According to HSE06, of the electrons alone, at long wavelengths, Mg2SeS (space group Pna21) has a birefringence of 0.026 and a refractive index of 1.996. According to Boltzmann equation in r2SCAN+rVV10, AgCuInGaTe4 (space group I-4) has a share of the lattice thermal conductivity that is tunnelling between modes at 300 K by the Boltzmann equation in r2SCAN of 2.39 %, a ratio of the best direction's lattice thermal conductivity to the worst's at 300 K by the Boltzmann equation in r2SCAN of 1.08, a lattice thermal conductivity in its worst direction at 300 K by the Boltzmann equation in r2SCAN of 3.34 W/(m K), a mean width of the phonons, as a share of their frequency, in r2SCAN with dispersion forces at 300 K of 2.0 % and a mean lattice thermal conductivity at 300 K by the Boltzmann equation in r2SCAN of 3.51 W/(m K). According to HSE06, of the electrons alone, at long wavelengths, ThTi2O6 (space group C2/c) has a birefringence of 0.188 and a refractive index of 2.188. At the DFT (r2SCAN) level, the (10-1) surface of Mo3N2 (space group C2/m) shows a surface energy of 2.18 J/m². According to r2SCAN+rVV10, a (11-23)-oriented surface of Cd4TeSe3 (space group R3m) has a surface energy of 0.53 J/m². At the DFT (r2SCAN) level, Sc5Mg4 (space group I4/mmm) shows a volume of 23.9 Å³ per atom. According to r2SCAN+U, AlV3O6 (space group C2) has a bulk modulus of 155 GPa. At the Boltzmann equation in r2SCAN level, CaMgGeO4 (space group Pnma) shows a share of the lattice thermal conductivity that is tunnelling between modes at 300 K by the Boltzmann equation in r2SCAN of 5.50 %, a ratio of the best direction's lattice thermal conductivity to the worst's at 300 K by the Boltzmann equation in r2SCAN of 1.57, a lattice thermal conductivity in r2SCAN at 300 K in the worst direction of 5.09 W/(m K), a mean width of the phonons, as a share of their frequency, at 300 K by the Boltzmann equation in r2SCAN of 1.63 % and a mean lattice thermal conductivity at 300 K by the Boltzmann equation in r2SCAN of 6.82 W/(m K).